{"compound": "ZrSbSe", "space_group": "Immm", "method": "DFT-r2SCAN", "Zr 4d PDOS at EF (states/eV/Zr atom)": 0.28, "Sb 5s PDOS at EF (states/eV/Sb atom)": 0.005, "Sb 5p PDOS at EF (states/eV/Sb atom)": 0.15, "Se 4p PDOS at EF (states/eV/Se atom)": 0.070}
{"compound": "Sr₂PdZnGa₂", "space_group": "Ibam", "method": "DFT-r2SCAN", "Sr 4d PDOS at EF (states/eV/Sr atom)": 0.64, "Pd 4d PDOS at EF (states/eV/Pd atom)": 0.34, "Zn 3d PDOS at EF (states/eV/Zn atom)": 0.016, "Ga 4s PDOS at EF (states/eV/Ga atom)": 0.031, "Ga 4p PDOS at EF (states/eV/Ga atom)": 0.83}
{"compound": "Ta₂PdGa₃", "space_group": "P6₃/mmc", "method": "DFT-r2SCAN", "Ta 5d PDOS at EF (states/eV/Ta atom)": 0.62, "Pd 4d PDOS at EF (states/eV/Pd atom)": 0.21, "Ga 4s PDOS at EF (states/eV/Ga atom)": 0.010, "Ga 4p PDOS at EF (states/eV/Ga atom)": 0.11}
{"compound": "Y2NiZn3", "space_group": "Pmm2", "method": "DFT-r2SCAN", "Y 4d PDOS at EF (states/eV/Y atom)": 1.05, "Ni 3d PDOS at EF (states/eV/Ni atom)": 0.44, "Zn 3d PDOS at EF (states/eV/Zn atom)": 0.011}
{"compound": "Sr₃LaMn₄O₁₂", "space_group": "P4̄2m", "method": "r2SCAN+U", "Sr 4d PDOS at EF (states/eV/Sr atom)": 0.002, "La 5d PDOS at EF (states/eV/La atom)": 0.003, "La 4f PDOS at EF (states/eV/La atom)": 0.001, "Mn 3d PDOS at EF (states/eV/Mn atom)": 0.30, "O 2p PDOS at EF (states/eV/O atom)": 0.053}
{"compound": "Y₅Fe₂Cu", "space_group": "I4/mcm", "method": "DFT-r2SCAN", "Y 4d PDOS at EF (states/eV/Y atom)": 0.82, "Fe 3d PDOS at EF (states/eV/Fe atom)": 0.69, "Cu 3d PDOS at EF (states/eV/Cu atom)": 0.062}
{"compound": "Ti₂FeNi", "space_group": "Fm3̄m", "method": "DFT-r2SCAN", "Ti 3d PDOS at EF (states/eV/Ti atom)": 1.11, "Fe 3d PDOS at EF (states/eV/Fe atom)": 0.52, "Ni 3d PDOS at EF (states/eV/Ni atom)": 1.19}
{"compound": "Pd12AlBi3", "space_group": "P4/mmm", "method": "DFT-r2SCAN", "Pd 4d PDOS at EF (states/eV/Pd atom)": 0.36, "Al 3p PDOS at EF (states/eV/Al atom)": 0.15, "Bi 6s PDOS at EF (states/eV/Bi atom)": 0.044, "Bi 6p PDOS at EF (states/eV/Bi atom)": 0.74}